Within rev-vdW-DF2, the reaction CH3NCH2* → CH3N* + CH2* on Si-terminated CoSi2(111) (remark: not checked against measurements) is found to have an energy of reaction with all species adsorbed separately of 0.27 eV.

Within optB88-vdW//r2SCAN+rVV10, the reaction RuO4 → RuO4 (which only trades O with the surface, and is left with no bond to it) on F-terminated amorphous SiO2 (4.1 F nm⁻²) (supercell area of 1.45 nm²) (remark: r2SCAN+rVV10 missed its lab check on barriers; one patch of a glass that a learned potential made; the slab has a lower form) is found to have an activation energy from the adsorbed state of 2.37 eV and a ΔE‡ relative to the separated reactants of 1.77 eV.

Within HSE06 on r2SCAN geometries, a Ga atom (bonded to 4 O; 3.54 Å from the defect) at interstitial H (charge -1; as a hydroxyl; nearest metals Ga at 2.4 Å, Zn at 2.6 Å, In at 3.0 Å, Ga at 3.1 Å and Zn at 3.3 Å) in non-crystalline In–Ga–Zn oxide with [In]:[Ga]:[Zn] = 1:3:2 (remark: such values missed their lab check; a learned potential made the glass; metals trap two of the electrons, and in HSE06 such forms are almost never as stable as charge +1; includes a lasting rearrangement of the glass) is found to have a quadrupole interaction constant C_Q of the ⁷¹Ga nucleus of 13.3 MHz.

the gas-phase dissociative ionization e⁻ + OiPr → MeCHO + CH3⁺ + 2 e⁻ (parent molecule: isopropoxyl radical) was studied in PBE0-D3(BJ)//ωB97X-D3(BJ) (remark: not checked against measurements), where its thermochemical threshold E_th(0 K) equals 10.40 eV.

A C atom (in C4H10Al; bonded to 3 H and C; C-C 1.53 Å) of reacted AlEt3 (split into C4H10Al (on O) and C2H5 (on Ga)) on pristine am-InGaZnO4 surface (areal coverage of 0.86 per square nanometer) was studied in r2SCAN on r2SCAN+rVV10 geometries (remark: one small patch, and a learned potential made the glass; other products may be lower), where its ground-state partial charge on C from Bader analysis equals 0.04 e, its Bader charge of C with the core hole (hole charge included) equals -1.09 e and its adsorbate Bader electron gain in the core-hole state (overstates charge transfer) equals 0.09.

gas-phase negative ion formation via e⁻ + SnCl3(NC4H8) → SnCl2(NC4H8) + Cl⁻ (ligand: pyrrolidino) was studied in PBE0-D3(BJ)//ωB97X-D3(BJ) (remark: not checked against measurements), where its thermochemical threshold E_th(0 K) equals -0.45 eV.

Within DD-RSH-CAM, an Er substitutional on Sn in tetragonal rutile tin(IV) oxide (remark: a lower state may be missing; the host's gap may be too wide; this method missed its lab check; 4f levels left out) is found to have a (−/0) CTL above the VBM of 1.75 eV and a (−/0) CTL below the CBM of 2.39 eV.

the gas-phase reaction Sb(OEt)3 → Sb(OEt)2 + OEt was studied in a collision-limit estimate on PBE0-D3(BJ) (remark: not checked against measurements), where its maximum possible log10 k∞ at 200 °C, k∞ in s⁻¹ equals -13.2, its maximum possible log10 k∞ at 300 °C, k∞ in s⁻¹ equals -7.5 and its maximum possible log10 k∞ at 400 °C, k∞ in s⁻¹ equals -3.4.

gaseous B(SiH3)3 (name: tris(silyl)borane) was studied in r2SCAN-D4//ωB97X-D3(BJ) (remark: not checked against measurements), where its vertical ionization energy equals 9.55 eV, its adiabatic ionisation energy to the rearranged cation equals 8.47 eV, its vertical electron affinity (VEA) equals 1.76 eV, its adiabatic EA equals 2.16 eV and its vertical electron detachment energy of the anion equals 2.46 eV.

Ti at the Σ5 (310)[001] symmetric tilt grain boundary in fcc Cu (substitutional (Cu replaced), solute loading 1.24 atoms per nm²) was studied in PBEsol + Landauer transport (remark: the same calculation in r2SCAN missed its lab check on pure metals' clean boundaries; may not be converged; its magnetic state is unsure), where its segregation-induced change in GB specific resistance equals 0.155 fΩ m², its areal resistance equals 0.306 fΩ m², its average reflection probability R equals 26.0 % and its Landauer–Büttiker conductance per unit area equals 0.8499 ×10¹⁵ S/m².

Within scalar-relativistic r2SCAN, a single gas-phase pair of neutral O and Na atoms (lowest-energy electronic solution found, interaction potential in units of the bare nucleus–nucleus Coulomb energy) (remark: not checked against measurements) is found to have a Coulomb screening function at an internuclear distance of 1.3 Å of 0.00418, a Coulomb screening function at an internuclear distance of 1.4 Å of 0.00144, a Coulomb screening function at an internuclear distance of 1.5 Å of -0.000528 and a Coulomb screening function at an internuclear distance of 1.6 Å of -0.00190.

Within scalar-relativistic r2SCAN, a single gas-phase pair of neutral Se and Pd atoms (lowest-energy electronic solution found, interaction potential in units of the bare nucleus–nucleus Coulomb energy) (remark: not checked against measurements) is found to have a Coulomb screening function at an internuclear distance of 0.8 Å of 0.0161, a Coulomb screening function at an internuclear distance of 0.9 Å of 0.0113, a Coulomb screening function at an internuclear distance of 1 Å of 0.00774, a Coulomb screening function at an internuclear distance of 1.1 Å of 0.00520, a Coulomb screening function at an internuclear distance of 1.2 Å of 0.00346 and a Coulomb screening function at an internuclear distance of 1.3 Å of 0.00227.

Within HSE, a Zn substitutional on Al in α-aluminum(III) oxide [R-3c] (charge 0, spin 1/2, about C1 symmetry, nucleus: Al with 6 O at 1.85 to 1.96 Å, 1.89 Å from the atom with the most spin) (remark: the isotropic part lacks core polarization) is found to have a ²⁷Al principal hyperfine constant A_ii (smallest in magnitude) of -10.4 MHz, an intermediate-magnitude principal value of the ²⁷Al hyperfine tensor of -11.5 MHz and a principal ²⁷Al hyperfine coupling of largest magnitude of -12.2 MHz.

Within DD-RSH-CAM, an Er substitutional on Mo in 2H-moly disulfide (remark: a charge may not be stable; this method missed its lab check; 4f levels left out) is found to have a (3−/2−) CTL above the VBM of 1.44 eV and a (3−/2−) CTL below the CBM of 0.03 eV.

The reaction InCH3(g) + H* → InH(CH3)* (insertion in a surface bond) at a surface Ga atom on H-covered GaN(0001) (H on three top atoms in four, 1.05 nm² cell) was studied in r2SCAN+rVV10 (remark: not checked against measurements), where its activation barrier relative to the adsorbed state equals 1.71 eV and its ΔE_TS with reactants at infinite separation as reference equals -0.65 eV.

Within r2SCAN with semicore states, an O atom (bonded to 3 In at 2.03 to 2.11 Å) in non-crystalline In–Ga–Zn oxide with [In]:[Ga]:[Zn] = 4:2:3 (pristine structure from quench run 3) (remark: such values missed their lab check; a learned potential made the glass) is found to have a NQCC C_Q for ¹⁷O of 4.67 MHz.

Within HISS + one-dimensional multiphonon theory with HSE06 coupling, a Hf vacancy in ferroelectric orthorhombic hafnium(IV) oxide (total spin moment of 0 μB in the 0 charge state and 1 μB in the -1 charge state) (remark: the same atoms are lower as another defect; a lower electronic state was found; the carrier changes its orbital on the way; one vibration describes it poorly; other routes probably dominate; such values missed their lab check badly, and real capture can be far faster) is found to have a direct NMP hole capture cross section, 300 K, charge state -1 of 5.4e-21 cm².

Within scalar-relativistic LDA, a single gas-phase pair of neutral Br and Ru atoms (lowest-energy electronic solution found, vs. two non-interacting atoms) (remark: not checked against measurements) is found to have a pair interaction energy at an interatomic distance of 2.2 Å of -4.168 eV.

Within ωB97M-V/SMD//B3LYP-D4, the aqueous cleavage of the Si-O bond of SiF3-OSO2OH (a cluster model of SiO2 in sulfuric acid) by HF2⁻ (3 additional explicit H₂O, etchant at 1 mol L⁻¹, associative reaction path) (remark: this method missed its lab check) is found to have a Gibbs free energy of the reactant complex relative to the separated reactants at 25 °C of -64.3 kJ/mol, a ΔG of the first intermediate (adduct) vs. separated reactants at 25 °C of -110.7 kJ/mol, a ΔG‡(TS2) with respect to the separated reactants for Si–O bond formation at 25 °C of -92.6 kJ/mol, a free energy of intermediate 2 (an adduct) with respect to the isolated reactants at 25 °C of -113.5 kJ/mol, a free energy of TS3 with respect to the isolated reactants at 25 °C for Si–O bond cleavage with 2 hydrogen transfers of -97.8 kJ/mol and a Gibbs energy ΔG of the post-reactive complex relative to the reactants at infinite separation (25 °C) of -146.6 kJ/mol.

CH3CCH* + O* -> CH3CC* + OH* on Mo (321) was studied in r2SCAN+rVV10//rev-vdW-DF2 (remark: not checked against measurements), where its energy of reaction with all species adsorbed separately equals 0.45 eV.

Within PBE0-D3(BJ), the gas-phase reaction Bi(NEtMe)3 → BiH(NEtMe)2 + MeN=CHMe (remark: not checked against measurements) is found to have a H_TS − H_reactants at 298 K, single step of 179.5 kJ/mol and a Δ‡S (one step, 298 K, 1 bar) of 1 J/(mol K).

the 180° domain wall parallel to (10-10) in GaP (wurtzite, P6_3mc) (zigzag-type domain wall, IDB* configuration, strained biaxially by -3% transverse to the polar axis) was studied in HSE06 on r2SCAN+rVV10 geometries (remark: not checked against measurements), where its domain wall energy equals 282.9 mJ/m² and its domain-wall migration barrier per unit area equals 611.3 mJ/m².

Within RPBE-D3//r2SCAN+rVV10, N2O adsorbed on the hydroxylated monoclinic ZrO2 (-111) surface (4.5 bridging OH/nm²) (0.75 intact molecules per nm²) (remark: not checked against measurements) is found to have an E_ads (negative for stable adsorption) of -0.27 eV.

Within RPBE//r2SCAN+rVV10, the reaction Co(PF3)2* → Co(PF3)2(g) at the added Co atom (originally bonded to 3 Co) on Co(0001) + adatom (cell area 1.31 nm²) (remark: not checked against measurements; a state may be metastable) is found to have a ΔE_des of the etch product of 2.15 eV.

Within r2SCAN+rVV10, one Hf atom on a free-standing octahedral (1T) ZrS2 monolayer missing one S atom from its upper face (relaxed adsorption geometry, approach from above) (remark: this method missed its lab check) is found to have a height above the mid-plane of the sheet of 2.26 angstrom.

the reaction step from Al(CH3)2* and RhCl3* to Al(CH3)2Cl* and RhCl2* on the Rh(111) facet was studied in r2SCAN+rVV10//rev-vdW-DF2 (remark: the same calculation in rev-vdW-DF2 missed its lab check; close to its periodic image, so may depend on the cell's size; only an estimate, as no saddle converged; the slab's lower magnetic state isn't used; the top lies below the separated reactants or products), where its energy barrier measured from the isolated adsorbed reactants equals -0.01 eV.

Within GGA-PBEsol, Al_i diffusion along the CsCl-type NiAl Σ5 (210)[001] symmetric tilt boundary (remark: not checked against measurements; a path might leave an antisite behind; may depend on the cell's width) is found to have a migration barrier E_m, [1-20] direction of 1.74 eV.

Within r2SCAN ΔSCF, a Ti atom (bonded to 4 N at 1.98 to 2.13 Å; 3.5 Å from the defect's centre; in the electrode's outer plane) at Al on N's site (2.6 Å into the amorphous HfO2 from the electrode's outer plane) in a stack of amorphous HfO2 between TiN(001) electrodes (remark: atoms' shifts narrowly missed their lab check; one small model of the interface; the stack has a lower, rebuilt form; includes a wider rearrangement of the stack; atoms move off their sites) is found to have a Ti 2p core-level shift relative to the same atom in the defect-free structure of -0.70 eV.

Within r2SCAN-D4/SMD//B3LYP-D4 with 12 explicit outer waters, the aqueous equilibrium [Bi(H2O)8]³⁺ + C2H4NO2⁻ ⇌ [Bi(C2H5NO2)(OH)(H2O)3]²⁺ + 4 H2O (ligand, in any protonation state: glycinate) (remark: the same calculation in ωB97M-V/SMD missed its lab check; the method's mean absolute error on like measurements is 1.9 log units) is found to have a log10 K_assoc at T = 25 °C of 9.4.

The band of the Si-N stretch of NH bonded to Hf and Si (mixed with the motion of the slab's own bonds; one mode per cell) at the reacting site after the step N-H* + Hf(NMe2)4 → N-Hf(NMe2)3* + HNMe2 on β-Si3N4(0001) with 6.0 NH2 and 6.0 NH per nm² (1.5 nm² cell) was studied in r2SCAN+rVV10 (remark: such values missed their lab check in r2SCAN+rVV10; the product may have lower forms), where its harmonic frequency equals 891 cm-1.

Within CCSD(T)//ωB97X-D3(BJ), the reaction BH2(NH2)(g) + e⁻ → BH(NH2)⁺(g) + H(g) + 2e⁻ (remark: not checked against measurements) is found to have a thermochemical threshold E_th(0 K) of 11.44 eV.

a single gas-phase pair of neutral Te and Re atoms (lowest electronic state found, unrestricted calculation) was studied in scalar-relativistic r2SCAN, where its excess of α over β electrons at an interatomic distance of 0.4 Å equals 1, its excess of α over β electrons at an interatomic distance of 0.6 Å equals 1, its excess of α over β electrons at an interatomic distance of 0.7 Å equals 1, its excess of α over β electrons at an interatomic distance of 0.8 Å equals 1, its excess of α over β electrons at an interatomic distance of 0.9 Å equals 1 and its excess of α over β electrons at an interatomic distance of 1 Å equals 1.